DFT results

GGA-PBEsol run on Li2ZnSnSTe3 [Cm] finished: ΔHf = -0.6 eV/atom
r²SCAN run on rhombohedral BiAlO3 finished: ΔHf = -2.3 eV/atom
RPA@r2SCAN run on Co2GaGe2 [#164] finished: ΔHf = -0.1 eV/atom
HSE run on Bi3Sb2Se [#164] (remark: doubtful: it includes the strain energy of another functional's geometry) finished: ΔHf = 0.0 eV/atom
GGA-PBEsol run on B4PAs2Sb [#160] finished: ΔHf = 0.0 eV/atom
GGA-PBEsol run on La2Rh3Au [#166] finished: ΔHf = -0.7 eV/atom
BLYP run on KRhS2 [#166] (remark: doubtful: it includes the strain energy of another functional's geometry) finished: ΔHf = -0.9 eV/atom
HSE run on K2ZnZrS4 [P2/m] finished: ΔHf = -1.4 eV/atom
optB86b-vdW run on Mg2ZnS2Se [Cmc21] finished: ΔHf = -1.3 eV/atom
optB88-vdW run on La4S2TeSeH4 [#12] (remark: doubtful: it includes the strain energy of another functional's geometry) finished: ΔHf = -1.6 eV/atom
r2SCAN+D3(BJ) run on cubic YOH [F-43m] finished: ΔHf = -2.6 eV/atom
HSE run on HfMoWC2 [#160] finished: ΔHf = -0.2 eV/atom
r²SCAN run on Ge2Si3 [#194] finished: ΔHf = 0.5 eV/atom
r2SCAN+rVV10 run on Nb3Pd2 [#139] finished: ΔHf = -0.3 eV/atom
r2SCAN+rVV10 run on RuMnTe4 [#10] finished: ΔHf = -0.3 eV/atom
HSE run on W5Au [Cmmm] finished: ΔHf = 0.3 eV/atom
PET-OMAD-S (machine-learned potential) run on Mg2PAs3 [#36] finished: ΔHf = -0.2 eV/atom
SevenNet-0 (machine-learned potential) run on ScPdNi4 [#216] finished: ΔHf = -0.4 eV/atom
optB86b-vdW run on In2SSe2 [#109] (remark: doubtful: it includes the strain energy of another functional's geometry) finished: ΔHf = -0.5 eV/atom
DFT-LDA run on Ga3AlAs2Sb2 [#156] (remark: doubtful: it includes the strain energy of another functional's geometry) finished: ΔHf = -0.2 eV/atom
PET-OMAD-S (machine-learned potential) run on HfTi2Ru3 [#123] finished: ΔHf = -0.7 eV/atom
PET-MAD-S 1.6 (machine-learned potential) run on BaSrSeTe [#160] finished: ΔHf = -2.2 eV/atom
r2SCAN+rVV10 run on Pt2Cu3 [#12] finished: ΔHf = -0.1 eV/atom
r2SCAN+rVV10 run on BaCoNiP2 [#119] finished: ΔHf = -0.9 eV/atom
MACE-MPA-0+D3(BJ) (machine-learned potential) run on InAlO3 [C2/m] finished: ΔHf = -2.4 eV/atom
r²SCAN run on CsAgS [#194] finished: ΔHf = -0.8 eV/atom
HSE run on Pd3CuZn2 [#123] finished: ΔHf = -0.6 eV/atom
rVV10 run on InSb3STe2Se3 [Cm] finished: ΔHf = -0.3 eV/atom
RPA@r2SCAN run on strontium orthosilicate [#139] finished: ΔHf = -3.1 eV/atom [expt.: Sr2SiO4 (phase not stated): formation enthalpy -2304.5 kJ/mol (298 K)]
WC run on GaNbO4 [P2/c] (remark: doubtful: it includes the strain energy of another functional's geometry) finished: ΔHf = -2.5 eV/atom
HSE run on W3Ta [#223] (remark: doubtful: it includes the strain energy of another functional's geometry) finished: ΔHf = 0.1 eV/atom
GGA-PBEsol run on Ca2MgTe3 [Cmcm] finished: ΔHf = -1.2 eV/atom